formula	symmetry	system	theory	result
monoclinic MnO8P2	C2/c	-	r2SCAN+U and HSE06	strongest infrared line 1029 cm-1; strongest infrared line's intensity 2979 km/mol; total infrared intensity 12637 km/mol; highest polar longitudinal frequency 1257 cm-1
monoclinic Cs2HAsO4·2H2O	P2_1/c	-	r2SCAN meta-GGA	rms displacement along one axis at 0 K (Cs) 0.051 Å; rms displacement along one axis at 0 K (H) 0.134 Å; rms displacement along one axis at 0 K (As) 0.045 Å; rms displacement along one axis at 0 K (O) 0.078 Å
Sr2Sb2O2S3	C2/m	holes	HSE06+SOC	highest power factor over relaxation time (with a coefficient of at least 100 microvolt per K, 300 K) 5.5 ×10¹⁰ W/(m K² s); highest power factor over relaxation time (with a coefficient of at least 100 microvolt per K, 600 K) 26 ×10¹⁰ W/(m K² s)
Cs3NbSe4	Pnma	at 300 K	r2SCAN+rVV10	frequency below which heat is carried (50%) 22 cm-1; frequency below which heat is carried (90%) 68 cm-1
elpasolite F6InKRb2	-	free holes	r2SCAN+SOC	Seebeck coefficient at 600 K (doping 1e+18 per cm³) 847 μV/K; Seebeck coefficient at 600 K (doping 1e+19 per cm³) 649 μV/K; Seebeck coefficient at 600 K (doping 1e+20 per cm³) 450 μV/K; Seebeck coefficient at 600 K (doping 1e+21 per cm³) 250 μV/K
monoclinic Cu2NiO5Si	C2/m	-	HSE06 hybrid DFT	electronic permittivity 3.63; refractive index 1.90; birefringence 0.082; reflectance below the gap 0.097; electronic polarisability 11.3 Å³ per formula unit
Au2InGa2	P63/mmc	-	r2SCAN meta-GGA	vibrational free energy (50 K) 19 meV/atom; vibrational free energy (100 K) 12 meV/atom; vibrational free energy (200 K) -16 meV/atom; vibrational free energy (298 K) -56 meV/atom; vibrational free energy (600 K) -223 meV/atom; vibrational free energy (1000 K) -504 meV/atom
monoclinic Ag2MnO4Zn	P2/m	-	r2SCAN+U and HSE06	strongest infrared line 443 cm-1; strongest infrared line's intensity 1252 km/mol; total infrared intensity 5152 km/mol; highest polar longitudinal frequency 679 cm-1